DFT results

Calculations on Tl_Ge at the ISF on the (111) plane in Ge in Fd-3m, cubic (charge -1, relative to its site in the bulk) with r2SCAN (VASP) (remark: not checked against measurements) yield a site energy (0.4 Å from the fault's middle, in hexagonal stacking) of -0.036 eV, a site energy (2.9 Å from the fault's middle, in hexagonal stacking) of -0.032 eV, a site energy (3.7 Å from the fault's middle, in cubic stacking) of 0.007 eV and a site energy (10.3 Å from the fault's middle, in cubic stacking) of -0.001 eV. Calculations on the reaction Mo(acac)3(g) + 6 O3(g) → Mo(s) + 9 CO2(g) + 6 CO(g) + 21/2 H2(g) (acac: acetylacetonate) with optB88-vdW//rev-vdW-DF2 (remark: this method missed its lab check, putting depositions too far uphill) yield an electronic reaction energy of -33.32 eV, a reaction free energy with each gas at 1 bar (200 °C) of -47.40 eV, a reaction free energy with each gas at 1 bar (300 °C) of -49.88 eV and a reaction free energy with each gas at 1 bar (400 °C) of -52.37 eV.